{"formula": "monoclinic ZrO2", "sg": "P21/c", "case": "Nb_{Zr}–N_{O} pair, charge -1, spin 1/2, on the O site with 4 Zr at a mean 2.21 Å, about C1 symmetry, nucleus: Nb with 6 O at 2.03 to 2.28 Å and 1 N at 2.04 Å, part of the defect and with the most spin", "xc": "PBEsol on HSE06 geometries", "remark": "transition-metal guests' couplings missed their lab check; the orbital term is left out, and may be large", "axial ⁹³Nb hyperfine coupling b (A∥ = a + 2b) [MHz]": -77.2}